Computed values

According to rev-vdW-DF2, Zn₄Sn₄Te₃Se₅ (Cm) has an electronic DOS in a window of about ±0.4 eV centered on the Fermi energy of 0.129 states/eV per atom.
According to r²SCAN, C₃H₅NS₂ (P1̄) has a computed band gap of 3.22 eV.
According to HSE, Nb₂TaSi₆ (P1) (remark: doubtful: it includes the strain energy of another functional's geometry) has an energy relative to the ordered C222 structure of 0.114 meV atom⁻¹.
At the SevenNet-l3i5 (machine-learned potential) level, GaZr₂B (R3̄m) shows a bulk modulus of 106 GPa.
According to HSE, ordered Mg₀.₅Cd₀.₅Te (Amm2) has an atomic volume of 35.2 Å^3/atom.
At the HSE level, ZnAg₂Ti₂F₁₄ (C2/m) (fixed Zr₂Ag₂ZnF₁₄ cell) shows a computed minimum vertical band gap of 1.249 eV.
At the HSE12s level, Zn₁₂Cr (Im3̄) (fixed CrAl₁₂ cell) shows a computed band gap of 0.00 eV.
At the HSE level, Ag₂Ba₃Sb₄ (C2/m) shows an atomic volume of 33.5 Å^3/atom.
According to GGA-PBEsol, Pt₃NbTa (P4mm) has an atomic volume of 16.1 Å^3/atom.
At the LDA level, NiCo₅Rh₄ (P6̄m2) (remark: doubtful: it includes the strain energy of another functional's geometry) shows an E_f of 0.10 eV atom⁻¹.
At the rVV10 level, WNb₄Se₁₀ (R3m) (+3% (0001) biaxial strain) shows an atomic volume of 23.4 Å^3/atom.
At the r²SCAN level, AlRu₆Ti₅ (Immm) shows an a-axis length of 4.311 Å, a b lattice parameter of 6.115 Å, a unit-cell edge length c of 12.95 Å, a density of 8.492 g/cc and a mean nearest-neighbor separation of 2.619 Å.
According to GGA-PBEsol, Ni₃PtFe₂ (P4/mmm) has an atomic volume of 11.6 Å^3/atom.
According to LDA+SOC, Ca₂KCsSb₂ (P4mm) has a direction-averaged hole mass m_h (harmonic mean) of 0.743 mₑ, a G_VRH of 8.75 GPa, an E_VRH of 23.15 GPa, a C11 of 41.63 GPa and a C12 of 7.40 GPa.
According to r²SCAN, GeZr₃SnO₁₀ (R3m) has a direction-averaged hole mass m_h (harmonic mean) of 2.444 mₑ.
According to rev-vdW-DF2, Pt₂Ta₂HfS₁₀ (C2/m) (+1.5% (001) biaxial strain) has an electronic DOS in a window of about ±0.4 eV centered on the Fermi energy of 0.301 states/eV per atom, an E_strained − E_unstrained of 2.239 meV atom⁻¹ and a half-trace of the in-plane stress tensor (compression negative) of 1.243 GPa.
At the PET-OMat-S (machine-learned potential) level, Ti₈C₂N₃ (C2/m) (-0.75% (001) biaxial strain) shows an atomic volume of 11.9 Å^3/atom.
At the r²SCAN level, InAg₆Ni₃Sb (Cm) shows a d_min(Ni–first shell) of 2.705 Å and a first-shell Ni bond distance (max.) of 3.010 Å.
According to r²SCAN+D3(BJ)-ATM, Pd₈Os (I4/mmm) has a magnetic moment of 0.39 μB/atom.
At the BLYP level, Y2ZrIr3 (P4/mmm) shows an electronic DOS in a window of about ±0.2 eV centered on the Fermi energy of 0.501 states/eV per atom.
According to LDA, demicheleite-(Br) (bismuth thiobromide) (+2.4% (010) biaxial strain) (remark: doubtful) has a direction-averaged hole mass m_h (harmonic mean) of 1.366 mₑ.
At the vdW-DF2 level, Cu₃FrS₂ (P3̄m1) (remark: doubtful: it relaxed to a cell whose proportions differ from the given one's by over 8%; without LO-TO splitting) shows a highest optical phonon frequency at Γ of 379 cm⁻¹.
According to HSE, Co2NiSn (P4/mmm) has an atomic volume of 13.5 Å^3/atom.
According to rSCAN, Cu₂SiSe₃ (Cm) (Cm ordering, 50% unlike pairs) (remark: doubtful: it includes the strain energy of another functional's geometry) has an E_f of -0.25 eV atom⁻¹.
At the WC level, Co₆Hf₂B (Fm3̄m) (+1.5% (001) biaxial strain) shows an atomic volume of 11.7 Å^3/atom.
At the r²SCAN level, BaSbAs (P2₁/m) shows an E_f of -0.95 eV atom⁻¹.
According to WC, PdCo (Pm3̄m) (fixed CoNi cell) has an electronic DOS in a window of about ±0.2 eV centered on the Fermi energy of 1.623 states/eV per atom, an avg. Fermi velocity v_F of 2.792 10⁵ m/s, a degree of spin polarisation around E_F of -49.83 % and a maximum local spin moment of 1.556 μB. When unstrained PdCo (phase not stated) is measured, the ordered moment is 2 μB (for Co, neutron diffraction).
At the SevenNet-l3i5 (machine-learned potential) level, MoV₂C₂ (Cmc2₁) shows a bulk modulus of 254 GPa.
At the HSE06+D3(BJ) level, H2TeNF5 (P21) shows a computed minimum vertical band gap of 4.720 eV.
According to M06-HF, GaInAg₂O₄ (P312) has a median photon energy hν for optical transitions of 16.40 eV.
According to r²SCAN, lithium metaantimonate (R3̄c) has a direction-averaged hole mass m_h (harmonic mean) of 2.315 mₑ.
According to r²SCAN, lead niobate (Pmma) has an electron effective mass of 0.67 mₑ.